Computed values

crystal  system  method  remark  result
the reaction Ru(C2H5)Cp(CO)2* + H* → RuCp(CO)2* + C2H6* on Ru(10-11)  -  rev-vdW-DF2  this method puts whole depositions too far uphill  reaction energy E_rxn, non-interacting separate adsorbates -0.74 eV
loss of a C atom from CCF₂* to the Rh(100) surface, leaving CF₂* + C*  -  optB88-vdW//rev-vdW-DF2  not checked against measurements  reaction energy E_rxn, non-interacting separate adsorbates -0.56 eV
reaction H₂* + F* → HF* + H* on Ir(211) precovered with 14.6 F per nm²  1.09 nm² of surface per periodic cell  rev-vdW-DF2  not checked against measurements; the layer rearranges into a higher form than its reference, and a lower one may exist; an adsorbed state may be short-lived; the layer rearranges into a lower form than its reference; the layer has a lower arrangement that the search missed  reaction energy E_rxn, non-interacting separate adsorbates -1.57 eV
HfF4(100)  ligand transfer F* + CH3COOH → CH3COO* + HF, which hands CH3COO to a top Hf atom (originally bonded to 6 F), 1.52 nm² cell  r²SCAN+rVV10  not checked against measurements; the product has a lower form  energy change of reaction, separated reactants to products after desorption -0.26 eV; ΔE_des of the gaseous product 0.81 eV
the reaction H2O* → OH* + H* on Mo(321) precovered with 1.2 PhEt per nm²  1.67 nm² cell, PhEt: ethylbenzene  optB88-vdW//rev-vdW-DF2  not checked against measurements  reaction energy E_rxn, non-interacting separate adsorbates -1.77 eV
slab of Ge(111) whose top-layer atoms are each capped with one H  etch step (*Ge)GeF3 + F2(g) → *GeF + GeF4(g) (F2 breaking the last Ge-Ge back bond; once the site has reacted with 2 HF), computational cell spanning 1.25 nm² in the surface plane  RPBE//r²SCAN+rVV10  not checked against measurements; may include the relief of strain in an etched pit  ΣE(isolated products) − ΣE(isolated reactants) -5.72 eV
reaction Al(hfac)Cl* → Al(hfac)* + Cl* on Al/Cu-terminated θ-CuAl2(101)  hfac: hexafluoroacetylacetonate  optB88-vdW//rev-vdW-DF2  this method puts whole depositions too far uphill  reaction energy E_rxn, non-interacting separate adsorbates 0.50 eV
Na₂Si₂O₅ in the amorphous state  reaction Si-O + HF → Si-F + H-O of one molecule with one Si-O bond, lowest of all such bonds tested  rev-vdW-DF2 on r²SCAN+rVV10 geometries  the same calculation in r2SCAN+rVV10 missed its lab check on reaction energies; a learned potential made the glass; the search is unsure in glasses with a metal; the attacked bond doesn't fully break  ΔE_rxn (vs. free molecule + empty glass, negative = favourable) -1.30 eV
dissociation of adsorbed SiH₃Cl into SiH₂Cl* and H* on Si-terminated CoSi₂(111) bearing 0.7 ⁱPr-DAD per nm²  1.49 nm² cell, iPr-dad: 1,4-diisopropyl-1,4-diazabutadiene  r²SCAN+rVV10//rev-vdW-DF2  not checked against measurements  reaction energy E_rxn, non-interacting separate adsorbates -1.41 eV
non-crystalline HfO₂ with 6.7 surface OH per nm²  reaction O-H* + TaCl5 → O-TaCl4* + HCl (first ligand exchange), cell cross-section 1.19 nm² parallel to the surface  HSE06-D3(BJ)//r²SCAN+rVV10  not checked against measurements; one patch of a glass that a learned potential made  energy change on going from the separated reactants to the separated products -2.32 eV; reaction energy for the lowest-energy site found, between separated reactants and separated products -2.42 eV; reaction energy to the adsorbed product state, referenced to the separated reactants, before desorption -2.92 eV; energy of desorption of the gaseous product 0.59 eV
CCCHCC(ad) → CCCCC(ad) + H(ad) on Al/Co-terminated CoAl(110) precovered with 3.3 × 10¹⁴ I atoms/cm²  0.91 nm² of surface per periodic cell  RPBE//rev-vdW-DF2  not checked against measurements  reaction energy E_rxn, non-interacting separate adsorbates 0.78 eV
CH* ⟶ C* + H* on Ni₂Al₃(10-11) with Al termination  -  r²SCAN+rVV10//rev-vdW-DF2  not checked against measurements  reaction energy E_rxn, non-interacting separate adsorbates 0.58 eV
reaction CO* → C* + O* on Al/Cu-terminated η2-CuAl(001) (axes b < c < a)  -  optB88-vdW//rev-vdW-DF2  not checked against measurements  reaction energy E_rxn, non-interacting separate adsorbates -1.06 eV
otherwise H-covered InN(0001)-(2×2) N-adatom surface  reaction OH* + H* → H2O(g) (recombinative desorption) at an adatom and the nearest rest atom (N-H and In-OH), cell cross-section 1.30 nm² parallel to the surface  rev-vdW-DF2//r²SCAN+rVV10  not checked against measurements; a structure isn't fully relaxed  E_rxn to fully separated products 2.83 eV; energy of desorption of the gaseous product 0.67 eV
the reaction SiH* → H* + Si* on Si-terminated Mo3Si(110) precovered with 4.4 Cl per nm²  1.35 nm² cell  RPBE//rev-vdW-DF2  not checked against measurements  reaction energy E_rxn, non-interacting separate adsorbates 0.23 eV
reaction Hf(cyclo[CCHCHCHCH])Cl3* → HfCl3* + cyclo[CCHCHCHCH]* on Si-terminated HfSi(210) (axes b < c < a)  -  rev-vdW-DF2  this method puts whole depositions too far uphill; an adsorbate's ring lies on the surface, and has nearly left its metal  reaction energy E_rxn, non-interacting separate adsorbates -0.07 eV
threefold-coordinated (sp²) amorphous BN  reaction B-N + H2S → B-SH + H-N of one molecule with one B-N bond, 3 typical bonds, averaged  r²SCAN on r²SCAN+rVV10 geometries  the same calculation in r2SCAN+rVV10 missed its lab check on reaction energies; the glass is a bond-switching model; at some sites the attacked bond doesn't fully break  ΔE_rxn (vs. free molecule + empty glass, negative = favourable) 1.09 eV
the reaction SiH2Cl2* → SiHCl2* + H* on Ru/Si-terminated CsCl-type RuSi(110) precovered with 2.1 tmm per nm²  0.97 nm² cell, tmm: trimethylenemethane  rev-vdW-DF2  not checked against measurements; the surface itself rearranges; the layer rearranges into a higher form than its reference, and a lower one may exist; an adsorbed state may be short-lived; it may split as it lands  reaction energy E_rxn, non-interacting separate adsorbates -0.53 eV
reaction Co(CH3N(CH3)CH2CHN(CH3)CH3)Cl* → CoCl* + CH3N(CH3)CH2CHN(CH3)CH3* on Co(0001)  -  rev-vdW-DF2  this method puts whole depositions too far uphill  reaction energy E_rxn, non-interacting separate adsorbates 0.10 eV
amorphous hydrogenated silicon carbide (a-SiC:H) containing 42 at.% hydrogen (Si₄₀C₄₄H₆₀ model)  reaction Si-C + CH3OH → Si-OCH3 + H-C of one molecule with one Si-C bond, site: one bond selected for low TS energy, length: 1.88 Å, attacked Si neighbours: 4 C, leaving C neighbours: 4 Si, angles to the bond at C: 85°, 119°, 137°  PBE0-D3(BJ) on r²SCAN+rVV10 geometries  the same calculation in r2SCAN+rVV10 missed its lab check on reaction energies; the glass is a bond-switching model; other bonds change too; the attacked bond doesn't fully break  ΔE_rxn (vs. free molecule + empty glass, negative = favourable) 1.00 eV
GeS₂ in the amorphous state  reaction S-S + CH3OH → S-OCH3 + H-S of one molecule with one S-S bond, at one 2.06 Å bond picked as typical, with the attacked S bonded to 1 S and 1 Ge, and the leaving S to 2 S at an angle of 107° to the bond  PBE0-D3(BJ) on r²SCAN+rVV10 geometries  the same calculation in r2SCAN+rVV10 missed its lab check on reaction energies; a learned potential made the glass  ΔE_rxn (vs. free molecule + empty glass, negative = favourable) 0.70 eV
the reaction SiH4* → SiH3* + H* on Ni/Si-terminated NiSi(111) precovered with 2.6 PF3 per nm²  1.16 nm² cell  optB88-vdW//rev-vdW-DF2  not checked against measurements  reaction energy E_rxn, non-interacting separate adsorbates -1.31 eV
TiCl₂* + H* → TiCl* + HCl* step on the (0001) surface of Ti₅Si₃ with mixed Si/Ti termination  -  optB88-vdW//rev-vdW-DF2  this method puts whole depositions too far uphill; the program warned about an electronic state  reaction energy E_rxn, non-interacting separate adsorbates 3.21 eV
slab of Si(110) whose top-layer atoms are each capped with one H  etch step (*Si)(*SiH)2SiH + Cl2(g) → (*SiH)2SiHCl + *SiCl (Cl2 breaking the Si-Si back bond), computational cell spanning 1.25 nm² in the surface plane  RPBE//r²SCAN+rVV10  not checked against measurements  reaction energy ΔEr (product relative to isolated reactants) -1.63 eV